tetragonal V5CoPt4 (P4/mmm) was studied in r2SCAN+rVV10, where its heat of formation equals -0.5 eV atom⁻¹.
monoclinic ordered HfS0.5Se1.5 (P2_1/m) was studied in LDA (remark: doubtful: it includes the strain energy of another functional's geometry), where its heat of formation equals -1.4 eV atom⁻¹.
Within HSE06, hexagonal YInO3 (P6_3cm) (remark: doubtful: it includes the strain energy of another functional's geometry) is found to have a heat of formation of -2.7 eV atom⁻¹.
Within PBEsol, tetragonal Sr4Bi2S (I4/mmm) is found to have a heat of formation of -1.2 eV atom⁻¹.
hexagonal CaLa2Au6 (P6/mmm) was studied in MS-B86bl (remark: doubtful: it includes the strain energy of another functional's geometry), where its heat of formation equals -0.8 eV atom⁻¹.
monoclinic In6Al2N4As3P (Cm) was studied in PET-OMat-S (machine-learned potential), where its heat of formation equals -0.1 eV atom⁻¹.
Within LDA, triclinic CdHg4Se3S2 (P1) (remark: doubtful: it includes the strain energy of another functional's geometry) is found to have a heat of formation of -0.3 eV atom⁻¹.
orthorhombic YHfNi2Al4 (Amm2) was studied in r2SCAN, where its heat of formation equals -0.6 eV atom⁻¹.
Within PBEsol, orthorhombic ZrWGe (Pnma) is found to have a heat of formation of -0.6 eV atom⁻¹.
Within r2SCAN+SOC, tetragonal La4AgAl (P4/mmm) is found to have a heat of formation of -0.2 eV atom⁻¹.
BeZn3Te3S (R3m) was studied in PBEsol, where its heat of formation equals -0.5 eV atom⁻¹.
orthorhombic LiCu2Ag2Zn4 (Immm) was studied in SevenNet-0 (machine-learned potential), where its heat of formation equals -0.1 eV atom⁻¹.
Within PBEsol, tetragonal SrMg6Al2 (P4/mmm) is found to have a heat of formation of -0.1 eV atom⁻¹.
Ca3PdIn3Ge2 (P-62m) was studied in GAM (remark: doubtful: it includes the strain energy of another functional's geometry), where its heat of formation equals -0.3 eV atom⁻¹.
rhombohedral Nb2AuC (R3m) was studied in PBEsol, where its heat of formation equals -0.5 eV atom⁻¹.
Within HSE06+D3(BJ), TaMo2ReSe8 (Pmm2) is found to have a heat of formation of -0.7 eV atom⁻¹.